## α-cristobalite SiO2(101) with 4.9 single silanols per nm², etch step (*O)3Si(NH2) + HCl(g) → (*O)2SiCl(NH2) + *OH (HCl breaking the Si-O back bond), 1.63 nm² cell
r2SCAN+rVV10 results
Si-Cl distance at the transition state (a bond that the reaction forms): 2.16 Å
O-H distance at the transition state (a bond that the reaction forms): 0.97 Å
chlorine–hydrogen separation in the transition state for the bond that breaks: 2.10 angstrom
silicon–oxygen separation in the transition state for the bond that breaks: 2.26 angstrom

## B3 aluminum phosphide, C in an interstitial position (Cᵢ)
DFT-HSE06 results
remark: a lower state may be missing; a charge may not be stable; this method missed its lab check
highest stable charge state: 2 e
lowest stable charge state q: -2 e

## reaction C6H6* → cyclo[CCHCHCHCHCH]* + H* on Si-terminated C54-TiSi2(111)
harmonic transition-state theory on RPBE//rev-vdW-DF2 results
log10 of the reverse rate constant in s⁻¹ at 300 °C, per site at unit coverages: 5.4
log10 of the reaction probability per gas-surface collision at 300 °C: -15.2

## CH₂CHCHCH* dissociation to CH₂CHCHC* + H* at the (111) surface of rhodium
harmonic transition-state theory on r2SCAN+rVV10//rev-vdW-DF2 results
remark: the same calculation in rev-vdW-DF2 missed its lab check on barriers; the slab's lower magnetic state isn't used
log10 of the rate constant of the forward reaction in s⁻¹ at 200 °C: 10.7
log10 of the rate constant of the forward reaction in s⁻¹ at 300 °C: 11.2
log10 of the rate constant of the forward reaction in s⁻¹ at 400 °C: 11.5
log10 of the reverse rate constant in s⁻¹ at 300 °C, per site at unit coverages: 7.9

## Sb_Ir in IrSi(011) (Si-terminated, site depth 0.8 Å), c > a > b cell setting, Sb does not stay on the site when relaxed
BEEF-vdW on rescaled rev-vdW-DF2 geometries results
remark: the same calculation in rev-vdW-DF2 missed its lab check on pure metals; metastable, as the impurity lies lower away from the site; reference state: a whole plane shifted sideways, so it may depend on the slab's size; reference state: metastable, as a structure with a displaced host atom lies lower
E_segr from a like site at 3.5 Å depth to this site (negative if exothermic): -2.11 eV

## gallium nitride, substitutional Ir on the Ga site (Ir(Ga)), charge state +2, free-carrier scattering neglected, defect concentration 1 × 10²⁰ cm⁻³
HSE06 (partly with r2SCAN force constants) + T-matrix and Boltzmann transport results
remark: the same calculation in r2SCAN missed its lab check on dopants that give free carriers; the defect's scattering is probably a little low; from a small supercell, whose images affect the defect strongly
average phonon-defect relaxation rate 1/τ at 1 THz, force-constant change only: 0.031 ns⁻¹
average phonon-defect relaxation rate 1/τ at 1.5 THz, force-constant change only: 0.18 ns⁻¹
average phonon-defect relaxation rate 1/τ at 2 THz, force-constant change only: 0.71 ns⁻¹
average phonon-defect relaxation rate 1/τ at 3 THz, force-constant change only: 8.8 ns⁻¹
average phonon-defect relaxation rate 1/τ at 4 THz, force-constant change only: 66 ns⁻¹
average phonon-defect relaxation rate 1/τ at 6 THz, force-constant change only: 50 ns⁻¹

## asymmetric 21.8° grain boundary (1 -5 3)/(1 -17 5) (Σ21) in L12 Al3Sc
DFT-r2SCAN results
remark: not checked against measurements
grain-boundary energy γGB: 1.12 J m-2

## unimolecular decomposition of the isolated IrH(CO)₂ cation to IrH(CO) + CO⁺
ωB97M-V//ωB97X-D3(BJ) results
remark: not checked against measurements
D(0 K): 8.30 eV

## pair of neutral Cs and Hf atoms in vacuum, lowest-energy state found, zero impact parameter, as a function of c.m. collision energy
scalar-relativistic LDA results
remark: not checked against measurements
r_min(E = 300 eV): 1.004 angstrom
r_min(E = 1000 eV): 0.747 angstrom
r_min(E = 3000 eV): 0.552 angstrom

## B-Ta2O5 (C2/c), In on Ta's site
DFT-HSE06 results
In–O nearest-neighbour bond length for charge 0: 2.00 angstrom
indium displacement from the lattice site in the 0 charge state: 0.29 angstrom
In–O nearest-neighbour bond length for charge -1: 2.06 angstrom
indium displacement from the lattice site in the -1 charge state: 0.13 angstrom
In–O nearest-neighbour bond length for charge -2: 2.04 angstrom
indium displacement from the lattice site in the -2 charge state: 0.04 angstrom

## B2 MgAg (Pm3̄m), monocrystalline, zero surface specularity, mean over crystallographic orientations
RPBE + a Boltzmann size-effect model results
remark: not checked against measurements; its bulk resistivity comes from a calculation that missed its lab check
thin-film resistivity at 295 K and 5 nm thickness: 12.4 micro-ohm cm
thin-film resistivity at 295 K and 10 nm thickness: 8.44 micro-ohm cm
thin-film resistivity at 295 K and 20 nm thickness: 6.24 micro-ohm cm
thin-film resistivity at 295 K and 50 nm thickness: 4.82 micro-ohm cm

## the gas-phase dissociative electron attachment e⁻ + Bi(vinyl) → Bi + C2H3⁻
B2GP-PLYP-D3(BJ)//ωB97X-D3(BJ) results
remark: not checked against measurements
reaction threshold energy from thermochemistry at 0 K: 1.56 eV

## polar orthorhombic (Pca21) HfO2 with Yb on 6.25% of the cation sites and compensating vacancies on 1.56% of the O sites, stress-free, one quasi-random Hf30Yb2O63 cell, single domain, axis 1 the long one and 3 along the polarization as counted from fluorite
DFT-HSE06 results
remark: not checked against measurements
piezoelectric stress constant e33: -1.17 C m⁻²
piezoelectric stress constant e31: -1.59 C m⁻²
piezoelectric stress constant e32: -1.31 C m⁻²
piezoelectric stress constant e15: -0.25 C m⁻²
piezoelectric stress constant e24: 0.52 C m⁻²

## intermediate 2 of the Si(NH₂)₂(OH)-N(SiH₃)₂ + H₃PO₄ reaction (Si–N cleavage, aqueous, silicon nitride cluster model), 3 further explicit waters, etchant at 1 mol/L, associative path; at this point: adduct
B3LYP-D4/C-PCM results
silicon–nitrogen separation along the bond to the leaving group: 2.035 angstrom

## MgO (Fm-3m), vacancy of Mg, in its lowest form at each charge
DD-r2SCAN results
remark: not checked against measurements
(-1/-2) level relative to the valence band maximum: 2.18 eV
pressure coefficient of ε(-1/-2) − EV: 9 meV/GPa
pressure coefficient of the (-1/-2) transition level relative to the conduction band, as depth below the CBM: 56 meV/GPa

## bond-breaking step HCOOH* → CHOH* + O* on oxygen-precovered molybdenum (110), 10.7 O nm⁻², surface cell area 1.12 nm²
rev-vdW-DF2 results
remark: this method missed its lab check on clean surfaces' barriers; the layer has a lower arrangement that the search missed; the barrier may be far too high, as the path may not begin at the reactant's lowest pose; counts from the reactant's rearranged layer; the top may be too high, as its layer is in a higher form than the reactant's
reverse activation energy relative to the separately adsorbed products: 2.16 eV
ΔΔE_TS (covered − clean, each vs. gas phase): 1.33 eV

## gas-phase dissociative ionization e⁻ + Al(nPr)Cl2 → Al(nPr)Cl⁺ + Cl + 2 e⁻
CCSD(T)//ωB97X-D3(BJ) results
remark: not checked against measurements
reaction threshold energy from thermochemistry at 0 K: 11.69 eV

## MgF2(110), ligand transfer F* + Si(CH3)4 → CH3* + SiF(CH3)3, which hands CH3 to a top Mg atom (originally bonded to 5 F), 1.58 nm² cell
r2SCAN+rVV10 results
remark: the ligand ends on another atom
zero-point energy correction to the reaction energy, from separated reactants to separated products: -0.04 eV

## SiClI₂(ads) → SiClI(ads) + I(ads) on hexagonal MoSi₂(101̄1) (Si termination)
optB88-vdW//rev-vdW-DF2 results
remark: the same calculation in rev-vdW-DF2 missed its lab check; the surface itself rearranges
transition-state energy relative to the adsorbed reactant: 0.09 eV

## aqueous conversion of [Cu(C4H5NO4)(H2O)]⁻ (T-shaped, singlet, ligand bound by 1 amine N and 1 carboxyl O) to [Cu(C4H6NO4)(OH)]⁻ (linear, singlet, ligand bound by 1 amine N, protonated at carboxyl O), balanced by liquid water; ligand, in any protonation state: L-aspartate
PBE0-D3(BJ)/SMD//B3LYP-D4 with no outer waters results
remark: not checked against measurements
ΔG⦵ at 25 °C: 0.1 kJ/mol

## amorphous In-Ga-Zn-O (In:Ga:Zn = 4:2:3), O atom (bonded to 1 In, 2 Ga and 1 Zn; 3.24 Å from the defect) at an O vacancy holding one H (charge +1; as H on metal; the missing O was bonded to 3 In; nearest metals In at 2.0 Å, In at 2.2 Å, In at 2.2 Å, Ga at 3.0 Å and Zn at 3.1 Å)
LAK on r2SCAN geometries results
remark: such values missed their lab check; a learned potential made the glass
oxygen-17 quadrupolar coupling C_Q: -1.56 MHz

## amorphous In-Ga-Zn-O (In:Ga:Zn = 2:1:1), Zn atom (bonded to 4 O at 1.89 to 2.08 Å), sample 7, generated by quenching, no defect introduced
HSE06 on r2SCAN geometries results
remark: such values missed their lab check; a learned potential made the glass
⁶⁷Zn quadrupole coupling C_Q (eQV_zz/h): -27.4 MHz

## Nb₃Be₂ (P4/mbm), r²SCAN geometry
HSE06 + Boltzmann transport with a constant mean free path results
remark: the same calculation in r2SCAN missed its lab check
ordinary RH (B ∥ a, B → 0, 295 K): 1.34 ×10⁻¹⁰ m³/C
weak-field ordinary Hall constant at 295 K for a c-axis field (positive if hole-like): 3.70 ×10⁻¹⁰ m³/C
orientation-averaged normal Hall coefficient at 295 K (low field, negative for n-type conduction): 2.13 ×10⁻¹⁰ m³/C

## a single W adatom on monolayer WSe2
transition-state theory on HSE06//r2SCAN+rVV10 with r2SCAN+rVV10's prefactor results
remark: the same calculation in r2SCAN+rVV10 missed its lab check on barriers; the adatom is metastable, as it's lower once it enters or rearranges the surface; only a scale, as the barrier is under 3 kT
jump rate per path along the easiest diffusion direction at 250 °C: 2.8e+11 s⁻¹
jump rate per path along the easiest diffusion direction at 400 °C: 5.3e+11 s⁻¹

## (110) face of bare tungsten, ordered monolayer of the carboxylic acid C9H18O2 (R-COOH → RCOO* + ½ H2, R = octyl), 3.54 molecules/nm², 1 per cell
BEEF-vdW on rev-vdW-DF2 geometries results
remark: not checked against measurements
WF of the uncoated surface: 5.06 eV

## clean RuAl(110), surface Ru atom (bonded to 6 Al and 4 Ru, and to N of the adsorbate; 0.1 Å above the adsorbate-free surface's top heavy atom) beside reacted Sn(NMe2)4 (split into C6H18N3Sn (on Al and Ru) and C2H6N (on Al and Ru)), adsorbate coverage of 1.00 per nm²
r2SCAN ΔSCF on r2SCAN+rVV10 geometries results
remark: its lab check passed, but had no case like this; other products may be lower
ΔEB(Ru 3d5/2) relative to the substrate line: 0.06 eV
initial-state contribution to the Ru 3d5/2 core-level shift relative to the substrate peak: 0.19 eV
relaxation contribution to the Ru 3d5/2 chemical shift with respect to the substrate peak: -0.13 eV

## monoclinic HfO2 (P21/c), Au on Hf's site
DFT-HSE06 results
remark: spin-orbit coupling matters here, and is left out; less sure for a partly filled d or f shell; a charge may not be stable; the host's gap may be too narrow
(-1/-2) level relative to the valence band maximum: 3.37 eV
(-1/-2) level's depth below the conduction band minimum: 2.31 eV
(-2/-3) level relative to the valence band maximum: 3.61 eV
(-2/-3) level's depth below the conduction band minimum: 2.07 eV

## silicon dangling bond with three carbon back bonds near the interface between SiO₂ and the polar surfaces of 4H-SiC, 0.8 Å into the 4H-SiC from interface 1, the Si face, (0001), of 4H-SiC against SiO2, total charge 0, reaction: Si• + NH3 → Si-NH2 + H
r2SCAN+rVV10 results
remark: one path at one site in one model; an end point may not be fully relaxed; the path dips below its start; not checked against measurements
energy difference between final and initial states, E_f − Ei: 1.80 eV

## hydroxylated α-Al2O3(0001), with 15.3 bridging OH per nm², band of the Al-O stretch of OH bonded to two Al (mixed with the bend of OH bonded to two Al; motion of the slab's own bonds; 5 modes per cell) at the reacting site before the step O-H* + O-HfCl3* → (O)2HfCl2* + HCl (earlier: HfCl4 binds at O-H and loses Cl as HCl), 1.4 nm² cell
DFT-PBEsol results
remark: such values missed their lab check in r2SCAN+rVV10; less sure, as it couples to atoms that were held
intensity-weighted band center in the harmonic approximation: 679 cm-1

## HCl adsorbed on Ir(111), with a quarter layer of O in fcc hollows (2×2), coverage 0.98 per nm², intact
r2SCAN+rVV10 results
remark: at best metastable, as a reacted form is lower in r2SCAN+rVV10
shortest bond length between an Cl atom of the adsorbate and an Ir atom of the surface: 2.54 angstrom
min. d(H···O), H-bond with the adsorbed molecule's Cl-H as the donor: 2.00 angstrom
largest Cl-H bond length change, adsorbed minus free molecule: 0.030 angstrom

## interstitial H at the coincidence interface of B20 CoSi(001) with Ru(0001), 0.96 nm² of interface per solute atom, supercell with 5:15 surface cells, rotation angle 11.6°, in-plane strains in Ru of 2.5% and -1.4%
DFT-r2SCAN results
remark: not checked against measurements; an idealized interface, with no sites tried inside the Ru; the host has moments that may be an artifact; the interface was relaxed in a higher electronic state; the conductor would break within itself first
bulk-to-free-surface segregation energy of an interstitial solute, bulk CoSi to CoSi fracture surface (negative ⇒ segregation favoured): -1.24 eV

## amorphous In-Ga-Zn-O (In:Ga:Zn = 1:1:2), O atom (bonded to 2 In, 1 Ga and 1 Zn; 2.81 Å from the defect) at interstitial H (charge -1; as H on metal; nearest metals Ga at 1.6 Å, Zn at 1.9 Å, Zn at 2.3 Å, In at 3.0 Å and Zn at 3.2 Å)
DFT-r2SCAN results
remark: such values missed their lab check; a learned potential made the glass; usually not the lowest form at this charge; includes a lasting rearrangement of the glass
oxygen-17 quadrupolar coupling C_Q: -2.10 MHz
ηQ: 0.71